AgCu(001) [Cmmm], 4.1-Å-thick slab | EAM (force field) | specific surface energy 1.25 J/m^2
ScV2Ga4(101) [I4/mmm], 8.0-Å-thick slab | PET-OMAD-S (machine-learned potential) | specific surface energy 1.57 J/m^2
TiV2Cr(110) [P4/mmm], 8.3-Å-thick slab | LDA (remark: doubtful: it includes the strain energy of another functional's geometry) | specific surface energy 2.46 J/m^2
Ti2IrSi2(010) [C2/m], 7.7-Å-thick slab | r2SCAN | specific surface energy 2.40 J/m^2
NbPdSi(110) [Pnma], 9.7-Å-thick slab | TM (remark: doubtful: it includes the strain energy of another functional's geometry) | specific surface energy 2.71 J/m^2
WMn2Ga(110) [Fm-3m], 4.1-Å-thick slab | PET-OMat-S (machine-learned potential) | specific surface energy 2.07 J/m^2
HfZrN2O [I4mm], (100) surface, 8.0 Å film | TM (remark: doubtful: it includes the strain energy of another functional's geometry) | specific surface energy 1.21 J/m^2
WCrB2(110) [I41md], 4.3-Å-thick slab | PET-OMat-S (machine-learned potential) | specific surface energy 2.68 J/m^2
Ni8Cu [I4/mmm], (110) surface, 15.6 Å film | PET-OMat-S (machine-learned potential) | specific surface energy 2.47 J/m^2
Y3Cu2Zn4(001) [C2/m], 22.7-Å-thick slab | r2SCAN | specific surface energy 1.10 J/m^2
Co2Pt2Cu(110) [Imm2], 6.4-Å-thick slab | PBEsol | specific surface energy 1.93 J/m^2
Ag4CuIn [P4/mmm], (110) surface, 8.4 Å film | PBEsol | specific surface energy 1.01 J/m^2
CaC2-type barium dioxide(100), 9.4-Å-thick slab | LDA | specific surface energy 1.39 J/m^2
ordered CdS0.5Te0.5(11-20) [R3m], 6.5-Å-thick slab | WC (remark: doubtful: it includes the strain energy of another functional's geometry) | specific surface energy 0.29 J/m^2
PdAuAg4(010) [C2/m], 4.1-Å-thick slab | r2SCAN | specific surface energy 1.16 J/m^2
KAg2SbSe4(100) [I-42m], 14.0-Å-thick slab | PET-OMAD-S (machine-learned potential) (remark: doubtful: the cells may differ in a second way, such as a distortion that only some of them made, so their differences needn't come from the stated change) | specific surface energy 0.14 J/m^2